First-principles data

1. NaZnBO3 (C2/c): r²SCAN formation energy -2.1 eV/atom
2. BiScO3 (R-3c): r²SCAN formation energy -2.5 eV/atom
3. Hg2Cd4Se3Te3 (P3m1): PET-MAD-S 1.6 (machine-learned potential) formation energy -0.5 eV/atom
4. Fe3CoPt2 (P3m1): MS2 (remark: doubtful: it includes the strain energy of another functional's geometry) formation energy 0.0 eV/atom
5. LaAlSi (I41md): rev-vdW-DF2 formation energy -0.7 eV/atom
6. Fe7Co4Ni3 (P4/mmm): RPBE (remark: doubtful: it includes the strain energy of another functional's geometry) formation energy 0.0 eV/atom
7. PdSeS (Pca21): LAK (remark: doubtful: it includes the strain energy of another functional's geometry) formation energy -0.3 eV/atom
8. Ba2ZrTiO6 (Fm-3m): DFT-LDA (remark: doubtful: it includes the strain energy of another functional's geometry) formation energy -3.6 eV/atom